[PBE] CsP₄F₁₃ in I4̄, #82 (remark: doubtful: it includes the strain energy of another functional's geometry): formation energy = -2.4 eV per atom
[SevenNet-l3i5 (machine-learned potential)] AlInAs2 in P4/mmm: formation energy = 0.1 eV per atom
[PBE] IrPtPd₂Si₄ in Pm, #6: formation energy = -0.6 eV per atom
[r²SCAN+rVV10] ordered MoSe₀.₂₅Te₁.₇₅ in Pm, #6 (remark: doubtful: it includes the strain energy of another functional's geometry): formation energy = -0.3 eV per atom
[LDA] TiMo₂TaS₈ in Pmm2, #25 (remark: doubtful: it includes the strain energy of another functional's geometry): formation energy = -1.2 eV per atom
[MACE-MPA-0 (machine-learned potential)] CdIn2S4 in Fd-3m: formation energy = -0.6 eV per atom
[SevenNet-l3i5+D3(BJ) (machine-learned potential)] Li2TaNbO6 in P4mm: formation energy = -2.5 eV per atom
[PET-OMat-S (machine-learned potential)] WSnSe4 in P3m1 (remark: doubtful: it includes the strain energy of another functional's geometry): formation energy = -0.2 eV per atom
[PBE] W₅Re₁₂Fe₁₂ in I4̄3m, #217: formation energy = 0.1 eV per atom
[PBE] FeAu₂Ni₄ in R3̄m, #166: formation energy = 0.2 eV per atom
[PBE] GeGaInSe₄ in I4̄m2, #119 (remark: doubtful: it includes the strain energy of another functional's geometry): formation energy = -0.3 eV per atom
[PBE] ordered Hg₀.₅Zn₀.₅Se in P3m1, #156, P3m1 ordering, 12% unlike pairs: formation energy = -0.4 eV per atom